Simulation summary

thorium osmium iridium silicide (Th3Os2Ir2Si4) (Immm) / DFT-r2SCAN / bulk modulus K: 175 GPa
La16Ga8AsN23 (P2), (10-1) facet / r2SCAN+rVV10 (remark: from the mean of two faces 0.4 eV apart) / ionisation potential from a semi-local functional: 3.68 eV / depth of the conduction band minimum below the vacuum level in semilocal DFT: 2.18 eV